First-principles data

crystal; symmetry; system; functional; result
orthorhombic PtGe2(010) slab; Pnnm; d_slab = 15.5 Å; SevenNet-0 (machine-learned potential); surface energy 0.79 J/m²
triclinic InGa3TeSe3; P1; -; HSE06; "calculated widest gap near the Fermi level 1.185 eV; calculated gap between filled and empty levels 1.185 eV"
LiHgP; R3m; Cu substituting for Hg, under +3% of biaxial strain in the (111) plane, 1 in 8; PBE; "lattice constant a 4.486 Å; lattice constant c 10.28 Å; mean distance from the doped site to its 4 nearest neighbours 2.509 Å; change in volume per atom -2.068 %"
rhombohedral BaSrHf6O12; R3m; -; PBE; "density of states within about 0.4 eV of the Fermi level 0.471 states/eV per atom; energy of mixing from BaHf3O6 and SrHf3O6 in the R3m structure 4.818 meV/atom"